DFT results

We ran r2SCAN on the (111) surface of chalcopyrite CuGaTe2 (space group I-42d) (remark: may be polar) and found that its specific surface energy is 0.48 J m-2.
When the (31-1) surface plane of Th2Mo2C3 (thorium molybdenum carbide) (space group C2/m) is calculated with r2SCAN, the specific surface energy is 1.53 J m-2.